gaseous SiBr, name: bromosilylidyne radical
functional: binary-encounter-Bethe (BEB) theory on Hartree-Fock orbitals with an ωB97M-V threshold
remark: not checked against measurements
σ_ion (total, electron impact, 50 eV): 8.17 Å²
σ_ion (total, electron impact, 70 eV): 7.98 Å²
σ_ion (total, electron impact, 100 eV): 7.26 Å²
σ_ion (total, electron impact, 200 eV): 5.23 Å²
σ_ion (total, electron impact, 500 eV): 2.85 Å²
σ_ion (total, electron impact, 1000 eV): 1.67 Å²

e + TiCl2I → Cl + TiClI+ + 2e (dissociative ionization, gas phase)
functional: r²SCAN-D4//ωB97X-D3(BJ)
remark: not checked against measurements
E_th (thermochemical, 0 K): 12.40 eV

a-InGaZnO4 at a low density of 5.24 g/cm³, O atom (of a hydroxyl; neighbours Ga at 1.96 Å (which has 4 O), Zn at 2.04 Å (5 O), In at 2.52 Å (6 O); H at 0.984 Å; 0.98 Å from the defect) at interstitial H (charge +1; as a hydroxyl; nearest metals Ga at 2.4 Å, Zn at 2.5 Å, In at 2.9 Å, Zn at 2.9 Å and Zn at 3.0 Å)
functional: HSE06 on r²SCAN geometries
remark: such values missed their lab check; a learned potential made the glass; includes a lasting rearrangement of the glass
¹⁷O QCC (C_Q): -5.20 MHz
η (EFG): 0.74

zirconium oxide (ZrO2) (Pca2_1, no. 29), Ir_{Zr}
functional: DD-RSH-CAM
remark: spin-orbit coupling matters here, and is left out; less sure for a partly filled d or f shell; a charge may not be stable; the carriers may be the host's own
charge-state transition level (+3/+2) referenced to the VBM: 0.20 eV
charge-state transition level (+3/+2) under the CBM: 6.27 eV

amorphous In-Ga-Zn oxide (In:Ga:Zn = 2:1:1), O atom (neighbours Ga at 1.91 Å (which has 5 O), In at 2.05 Å (5 O), In at 2.25 Å (6 O), In at 2.36 Å (6 O)), defect-free, quenched sample 3, 1 eV broadening, energy scale calibrated to ZnO's measured peak
functional: LAK with a full core hole on r²SCAN geometries
remark: not checked against measurements; a learned potential made the glass
O K-edge absorption cross section at the 1st of 4 peaks: 0.70 Mb
O K-edge XAS peak cross-section (peak 2 of 4): 0.66 Mb
oxygen K-edge X-ray absorption cross section at peak 3 of 4: 0.87 Mb
absolute height of the 4th of 4 oxygen K-edge XAS peaks: 0.39 Mb

interstitial hydrogen in amorphous In2O3, averaged over sites, Fermi level at E_C, chemical potential from ½H2
functional: HSE06 (relaxed in HSE06)
remark: a learned potential made the glass; not checked against measurements; some of its traps are shallow in r2SCAN, and may ionise in a larger cell
formation energy in charge state -1: 0.79 eV

gaseous TiCl(OEt), name: chloro(ethoxo)titanium
functional: r²SCAN-D4//ωB97X-D3(BJ)
remark: the singlet is spin-contaminated, so the true gap is probably about twice this
electronic energy difference (singlet minus triplet): 0.44 eV

borophosphosilicate glass with three B and two P to 14 Si (modelled as Si28B6P4O75), reaction P-O + H2 → P-H + H-O of one molecule with one P-O bond, at one 1.58 Å bond picked for a low transition state, with the attacked P bonded to 4 O, and the leaving O to 1 P and 1 Si at an angle of 122° to the bond
functional: r²SCAN+rVV10
remark: barely checked against measurements; the glass is a bond-switching model; probably about 0.2 eV too low, to judge by coupled cluster on molecules; the highest of 3 saddles; the H passes by way of another atom; a higher saddle may lie on the way
E_TS (vs. free gas + empty glass): 0.98 eV
barrier to reaction from the molecule's energetically most favourable state beside the bond: 1.05 eV

diamond cubic Si (Fd-3m), interstitial Zr, charge +1, spin 3/2, about Td symmetry
functional: DFT-HSE06
net spin magnetization summed over all Si sites: 2.08 electrons
net spin magnetization summed over all Zr sites: 0.93 electrons

amorphous SiO2 surface bearing 4.1 OH groups per nm², reaction O-H* + Ru(EtCp)(NC4H4) → O-Ru(EtCp)* + pyrrole (Ru(EtCp)(NC4H4) = (ethylcyclopentadienyl)(pyrrolyl)ruthenium) at a full inhibitor layer of acetic acid (bound by AcOH + OH* → C2H3O2* + H2O; 3.4 per nm²), 1.45 nm² supercell
functional: r²SCAN+rVV10
remark: not checked against measurements; one patch of a glass that a learned potential made; the slab has a lower form
E(adsorbed products) − E(separated reactants): 0.54 eV

the gas-phase dissociative electron attachment e⁻ + RuO → Ru + O⁻
functional: ωB97M-V//ωB97X-D3(BJ)
remark: not checked against measurements; an atom's spin-orbit lowering may be too small
E_th (thermochemical, 0 K): 3.19 eV

alpha′-Ag3In (Pm-3m, no. 221), orientation-averaged, single crystal, diffuse surface scattering (p = 0)
functional: r²SCAN + a Boltzmann size-effect model
remark: not checked against measurements; its bulk resistivity comes from a calculation that missed its lab check
resistivity at 295 K for a film thickness of 5 nm: 14.2 μΩ-cm
resistivity at 295 K for a film thickness of 10 nm: 10.1 μΩ-cm
resistivity at 295 K for a film thickness of 20 nm: 7.90 μΩ-cm
resistivity at 295 K for a film thickness of 50 nm: 6.50 μΩ-cm

gas-phase reaction Hf(iBu)Cl3 → HfHCl3 + Me2C=CH2
functional: ωB97M-V//PBE0-D3(BJ)
remark: not checked against measurements; the saddle lies below the separated products
enthalpy of activation at 298 K (one step): 102.8 kJ/mol
ΔG‡ (298 K, 1 bar), one step: 105 kJ/mol
ΔG‡ (500 K, 1 bar), one step: 106 kJ/mol
ΔG‡ (700 K, 1 bar), one step: 107 kJ/mol

beta-Si3N4, V_{N}–O_{N} pair, charge -1, spin 1/2, on the N site with 3 Si at a mean 1.73 Å and the N site with 3 Si at a mean 1.74 Å, about Cs symmetry, nucleus: N with 3 Si at 1.72 to 1.78 Å, 3.28 Å from the atom with the most spin, mean of 2 alike
functional: DD-PBE0 on HSE06 geometries
a_iso(¹⁴N): 7.16 MHz
b(¹⁴N) in A∥ = a + 2b: 1.07 MHz
¹⁴N nuclear quadrupole coupling constant: -2.48 MHz
integrated spin magnetization in the atom's Voronoi volume: 0.028 electrons

SiHBr3 on Si-terminated tetragonal WSi2(112)
functional: detailed balance with unit sticking on optB88-vdW//rev-vdW-DF2
remark: the same calculation in rev-vdW-DF2 missed its lab check on binding energies
log10 of the desorption rate constant in s⁻¹ at 200 °C: 10.8
log10 of the desorption rate constant in s⁻¹ at 300 °C: 11.8
log10 of the desorption rate constant in s⁻¹ at 400 °C: 12.4

O2* → 2 O* on Ir(111)
functional: rev-vdW-DF2
d(O–O) at the saddle point for the bond being cleaved: 1.68 angstrom
TS imaginary mode frequency with a frozen slab (absolute value): 401 1/cm
net adsorbate charge at the transition state from Bader analysis: -0.84 e
ZPE correction to the forward barrier: -0.03 eV

Al(111)/w-Al0.67Sc0.33N(0001)/Al(111) capacitor in short circuit, 8 cation planes thick, ordered alloy with zigzag chains of the rarer cation, fcc Al strained to fit the film, abrupt single-domain model, with 1 N removed and 1 O added for each outermost cation at its top interface, polarized toward the top interface, planes counted from the interface that the polarization points away from
functional: r²SCAN+rVV10
remark: not checked against measurements; an electrode reconstructed
layer-projected DOS at the Fermi energy, cation layer 7: 0.014 per eV per cation
layer-projected DOS at the Fermi energy, cation layer 8: 0.21 per eV per cation

Ru(0001) with adsorbed NH2
functional: rev-vdW-DF2
shortest adsorbate-to-substrate N–Ru bond distance: 2.11 angstrom
N–H bond length in the adsorbate: 1.02 angstrom

SH⁻ formation from gaseous CH2SH by electron-induced ion-pair dissociation, leaving CH2⁺, parent molecule: sulfanylmethyl radical
functional: CCSD(T)//ωB97X-D3(BJ)
remark: not checked against measurements
E_th (thermochemical, 0 K): 11.86 eV

alpha-Al2O3 (R-3c), As on O's site, charge -1
functional: DFT-r2SCAN
remark: such values missed their lab check, which had only other elements
initial-state Al 2p BE shift vs. the perfect crystal (avg. of 2 atoms, 2.1 Å from defect center): -1.12 eV
initial-state Al 2p BE shift vs. the perfect crystal (avg. of 2 atoms, 2.2 Å from defect center): -1.02 eV

reaction SiH3SiHSiH3* → SiH3SiH* + SiH3* on Mo/Si-terminated tetragonal MoSi2(110)
functional: harmonic transition-state theory on rev-vdW-DF2
remark: this method missed its lab check on barriers
log10 of the reverse rate coefficient in s⁻¹ per surface site at 300 °C, for unit coverages of the reacting species: 9.6

the gas-phase dissociative ionization e⁻ + AlCpCl2 → AlCl2 + Cp⁺ + 2 e⁻
functional: ωB97M-V//ωB97X-D3(BJ)
remark: not checked against measurements
E_th (thermochemical, 0 K): 11.84 eV

YF3(010), reaction Y(CH3)* + F* + CH4(g) → Y(CH3)2* + HF(g) at a top Y atom (originally bonded to 8 F), 1.66 nm² surface cell
functional: rev-vdW-DF2//r²SCAN+rVV10
remark: not checked against measurements
ΔE_uptake of the ligand: 2.93 eV

wurtzite GaN (P6_3mc, no. 186), Mn_{Ga}, neutral defect with 4 unpaired electrons, concentration 1 × 10²⁰ cm⁻³
functional: r²SCAN + T-matrix and Boltzmann transport
remark: this method missed its lab check; leaves out scattering by the defect's spin or reorientation
average defect scattering rate of 1 THz phonons from mass contrast alone: 0.0020 ns⁻¹
average defect scattering rate of 1.5 THz phonons from mass contrast alone: 0.010 ns⁻¹
average defect scattering rate of 2 THz phonons from mass contrast alone: 0.034 ns⁻¹
average defect scattering rate of 3 THz phonons from mass contrast alone: 0.20 ns⁻¹
average defect scattering rate of 4 THz phonons from mass contrast alone: 0.96 ns⁻¹
average defect scattering rate of 6 THz phonons from mass contrast alone: 7.0 ns⁻¹

CNC adsorbed on Ni(111)
functional: rev-vdW-DF2
shortest adsorbate-to-substrate C–Ni bond distance: 1.85 angstrom
shortest adsorbate-to-substrate N–Ni bond distance: 2.13 angstrom
C–N bond length in the adsorbate: 1.35 angstrom

aqueous conversion of [TiO(C4H2O4)(H2O)3] (distorted octahedral, singlet, ligand bound by 2 carboxyl O) to [TiO(C4H2O4)(H2O)2] (square pyramidal, singlet, ligand bound by 2 carboxyl O), balanced by liquid water; ligand, in any protonation state: maleate
functional: r²SCAN-D4/SMD//B3LYP-D4 with no outer waters
remark: not checked against measurements
ΔG⦵ at 25 °C: 8.6 kJ/mol

zinc-blende BP, As_{B}, net charge: +1, unpaired electrons: 1
functional: DFT-HSE06
remark: from a small supercell, whose images affect the defect strongly
nearest-neighbor As–P distance (3 P atoms): 2.24 angstrom
As–P bond-stretching force constant (3 nearest P neighbours): 11.1 eV/Å²
As–P distance (4th nearest P atom): 2.24 angstrom
As–P stretching force constant for the 4th nearest P atom: 12.8 eV/Å²

Mo3Si (Pm-3n), F trapped at a vacancy of Si, F next to 5 Mo
functional: DFT-r2SCAN
remark: not checked against measurements
vacancy trapping energy of interstitial fluorine neglecting zero-point energy (positive when trapping is favorable): 3.17 eV
E_bind(F_i–vacancy) incl. ZPE (attraction positive): 3.20 eV

gas-phase reaction PH2(NEt2) → PH + HNEt2
functional: r²SCAN-D4//PBE0-D3(BJ)
remark: not checked against measurements; the products need a change of spin
enthalpy of activation at 298 K (one step): 197.2 kJ/mol

the reaction MoH2Cp2* → MoH2(cyclo[CCHCHCHCH])(Cp)* + H* on Mo(110) precovered with 1.1 (Cp) per nm², 1.75 nm² cell
functional: optB88-vdW//rev-vdW-DF2
remark: the same calculation in rev-vdW-DF2 missed its lab check on clean surfaces' barriers
transition-state energy relative to the gas-phase reactant: -3.12 eV

C2H5* + O* -> CH3CH* + OH* on Pt (111)
functional: harmonic transition-state theory on optB88-vdW//rev-vdW-DF2
remark: the same calculation in rev-vdW-DF2 missed its lab check on barriers
lg(k_f/s⁻¹) at 200 °C, site-normalised, unit coverages: -0.4
lg(k_f/s⁻¹) at 300 °C, site-normalised, unit coverages: 1.9
lg(k_f/s⁻¹) at 400 °C, site-normalised, unit coverages: 3.5
log10 of the reverse rate coefficient in s⁻¹ per surface site at 300 °C, for unit coverages of the reacting species: 2.9

interstitial hydrogen impurity in an asymmetric Σ75 coincidence boundary of fcc copper, (3 -4 0)/(2 -11 10), 52.2°, number 137 of 151 candidate sites, most stable first, ranked by a machine-learned force field, solute areal density 1.04 nm⁻²
functional: r²SCAN + Landauer transport
remark: this method missed its lab check on pure metals' clean boundaries
change in specific resistance relative to the clean grain boundary: 0.028 fΩ m²
specific resistance (resistance × area): 0.224 fΩ m²
mean electron reflectivity: 20.7 %
area-normalised Landauer conductance, G/A: 0.9262 ×10¹⁵ S/m²